First-principles data

Formula; Space group; Functional; Calculated electronic band gap [eV]
ZnInAsSe; R3m; r2SCAN-L; 0.41